Calculated properties

V4CN3 [P3m1] was studied in DFT-r2SCAN, where its a-axis lattice constant equals 3.040 angstrom, its unit cell dimension c equals 10.80 angstrom, its mass per unit volume equals 4.950 g/cm^3, its mean distance to the closest neighbouring atom equals 1.884 angstrom, its minimum first-shell distance around C equals 1.906 angstrom and its maximum first-shell bond length around carbon equals 1.931 angstrom.